Calculated properties

1. LaPt(100) slab [Cmcm], t_film = 7.9 Å: r²SCAN average nearest-neighbor distance 2.895 Å, separation of the film's two opposite outermost atomic planes 5.992 Å, shortest interatomic distance d_min 2.869 Å
2. In2GeSTe2 [P3m1]: PBEsol compression modulus 51 GPa
3. CeH2P2O6 [P-3m1], isolated sheet, 3 monolayers: r2SCAN+D3(BJ) valence band maximum below the vacuum level 7.01 eV
4. MgCd3Zn2Te6 [Cm]: HSE06 density 5.299 g cm⁻³, average nearest-neighbor distance 2.730 Å, cell parameter a 23.50 Å, cell length b 4.514 Å, cell parameter along the c axis 7.430 Å, β (conventional cell) 90.02 degrees